First-principles data

r2SCAN on r2SCAN+rVV10 geometries gives anatase TiO2 (100) (bulk I41/amd, free-standing slab, 8 cation layers) (2×1 cell, with 2 × (O replaced by 2 F) on each face per 72 Å² cell) (remark: not checked against measurements; these methods wrongly put other TiO2 phases below rutile) an energy relative to the bulk rutile (P42/mnm) phase and free HF and H2O at 0 K of -34.6 meV per cation and a total energy of the uncleaved crystal relative to that of bulk rutile (space group P42/mnm) of -42.5 meV per cation.